With r2SCAN, we obtain for Bi_{Ge}-C_{Ge} in diamond-cubic Ge (Fd3̄m, no. 227) (global-minimum configuration found for each charge state) an E(0/−) - E_VBM of 0.38 eV, a pressure derivative of the (0/-1) level position above the valence-band maximum of 21 meV/GPa and a pressure derivative of the (0/-1) level depth below the conduction-band minimum of 25 meV/GPa.

Calculations on Pb_{Cd} in zinc-blende CdTe with r2SCAN+rVV10 with HSE06 band edges (remark: spin-orbit coupling matters here, and is left out) yield an E(+/0) - E_VBM of 0.53 eV and an E_CBM - E(+/0) of 1.04 eV.

Calculations on F on S's site in free-standing monolayer GeS (puckered) with dielectric-dependent range-separated hybrid r2SCAN (remark: the same atoms are lower as another defect; such values missed their lab check) yield an E(0/−) - E_VBM of 2.08 eV, an E_CBM - E(0/−) of 1.38 eV and a CTL (0/-1) w.r.t. vacuum of -4.06 eV.

Calculations on Ge_{Al} in luzonite Ga₃AlAs₄ (ordered alloy) with DD-RSH-CAM (remark: this method missed its lab check) yield an E(+/0) - E_VBM of 1.75 eV and an E_CBM - E(+/0) of 0.14 eV.

Calculations on Si on S's site in free-standing monolayer 1T-PtS2 with r2SCAN+rVV10 + SOC (remark: the same atoms are lower as another defect; such values missed their lab check) yield an E(+/0) - E_VBM of -0.14 eV, an E_CBM - E(+/0) of 2.15 eV, a CTL (+1/0) w.r.t. vacuum of -6.74 eV, an E(0/−) - E_VBM of 1.60 eV, an E_CBM - E(0/−) of 0.41 eV and a CTL (0/-1) w.r.t. vacuum of -5.00 eV.

Calculations on As_{Ta} in Aurivillius-phase SrBi₂Ta₂O₉ (Cmc2₁, no. 36) with r2SCAN with HSE06 band edges + a polaron self-interaction correction (remark: the host's gap is unsure; the carriers probably lie mostly on the host's atoms) yield an E(+/0) - E_VBM of 0.78 eV and an E_CBM - E(+/0) of 2.99 eV.

With r2SCAN, we obtain for Cl_{C}-Vac_{Si} in 4H-SiC (hk pair with h on the C sublattice and k on the Si sublattice, net magnetic moment 1 μB when the charge is 0 and 0 μB when it is -1) (remark: this method missed its lab check) an E(0/−) - E_VBM of 1.57 eV and an E_CBM - E(0/−) of 1.04 eV.

With DD-RSH-CAM, we obtain for Ir on Ge's site in cristobalite-like GeSe2 (I-42d) (remark: spin-orbit coupling matters here, and is left out; less sure for a partly filled d or f shell) an E(+/0) - E_VBM of 0.74 eV, an E_CBM - E(+/0) of 2.11 eV, an E(0/−) - E_VBM of 1.32 eV and an E_CBM - E(0/−) of 1.53 eV.

With HISS, we obtain for N_{O} in alpha-Al₂O₃ (μ_tot(q = +4) = 1 μB, μ_tot(q = +3) = 0 μB) (remark: it has rearranged away from the named sites; the same atoms are lower as another defect; an unsure charge correction; this method missed its lab check) an E(4+/3+) - E_VBM of 0.80 eV and an E_CBM - E(4+/3+) of 8.64 eV.

With G₀W₀@r2SCAN + r2SCAN relaxation energies, we obtain for Ir_{Si} in Si₂CN₄ (Aea2, no. 41) (remark: spin-orbit coupling matters here, and is left out; less sure for a partly filled d or f shell; a charge may not be stable; an unsure finite-size correction; the carriers may be the host's own; the host's gap may be too narrow; not converged with the cell's size; not checked against measurements) an E(3−/4−) - E_VBM of 6.28 eV.

With r2SCAN, we obtain for C_{O} in hexagonal La₂O₃ (P3̄m1, no. 164) (overall spin moment 0 μB when the defect charge is +4, 1 μB when it is +3, metastable arrangement when it is +3) (remark: it has rearranged away from the named sites; one charge is never the lowest (negative U); this method missed its lab check) an E(4+/3+) - E_VBM of 2.69 eV and an E_CBM - E(4+/3+) of 1.54 eV.

Calculations on Pd_{Ga} in GaAl₇N₈ (Cm, no. 8) (ordered alloy) with HSE06 (remark: less sure for a partly filled d or f shell; the host's gap may be too narrow) yield an E(2−/3−) - E_VBM of 4.34 eV and an E_CBM - E(2−/3−) of 0.89 eV.